Simulation summary

According to HSE, charge-compensated Al/Ge co-doped polar orthorhombic HfO2 (Pca2_1) with Al on 12.5% and Ge on 6.25% of cation sites and vacancies on 3.12% of O sites (stress-free, one quasi-random Hf26Al4Ge2O62 cell, single domain, axis 1 the long one and 3 along the polarization as counted from fluorite) (remark: not checked against measurements; the polar phase is strongly distorted) has a piezoelectric constant d33,f of a clamped film (along c) of -2.85 pm/V.